First-principles data

Formula & Symmetry & Case & Theory & Remark & Result \\
\hline
orthorhombic BaSrCrO₃ & Imm2 & 3 GPa & PBEsol & - & unit-cell parameter a 3.733 Å; cell length b 3.817 Å; lattice parameter c 12.92 Å; density ρ 5.861 g/cm³; nearest-neighbor distance averaged over all atoms 2.155 Å; average Cr-site bond length (4 nearest neighbors) 1.939 Å \\
NiAs-type MoN & - & (11-20) plane strained biaxially by +1.6% & SevenNet-l3i5 (machine-learned potential) & - & ΔE vs. the undeformed cell 9.599 meV/atom; average in-plane stress (σ_xx + σ_yy)/2 (tensile > 0) 9.433 GPa \\
rhombohedral Cd₅S₃Te₂ & R3m & - & PET-OMat-S (machine-learned potential) & - & volume per atom 30.0 Å³ per atom \\
orthorhombic Li₂Ta₂P₃Cl₃ & Amm2 & - & MACE-MPA-0 (machine-learned potential) & doubtful: it relaxed to a cell whose proportions differ from the given one's by over 8% & minimum optical phonon frequency ω_min at the Γ point (imaginary modes negative) 33.24 cm-1 \\